Within r²SCAN+rVV10, monoclinic C₇H₁₃NO₂S₂ (space group P2₁, No. 4) is found to have an occupation n_2p per N atom of 3.3, an occupied N 2p band centre relative to the VBM of -4.74 eV, an occupation n_3p per S atom of 4.0 and an occupied S 3p band centre relative to the VBM of -2.19 eV.
Within r²SCAN, orthorhombic IrRh₂Co (space group Pmmm, No. 47) is found to have a magnitude of the Co spin magnetic moment with spin-orbit coupling of 2.08 Bohr magnetons and a magnitude of the Rh spin magnetic moment with spin-orbit coupling of 0.24 Bohr magnetons.